Computed values

Formula & Space group & System & Functional & Remark & r_min(Mo–P), charge state q = 0 [Å] & Mo off-site displacement, q = 0 [Å] & r_min(Mo–P), charge state q = -1 [Å] & Mo off-site displacement, q = -1 [Å] \\
\hline
zinc blende aluminum monophosphide & No. 216 & Mo incorporated on the Al sublattice & r²SCAN & this charge state isn't settled & 2.42 & 0.06 & 2.35 & 0.01 \\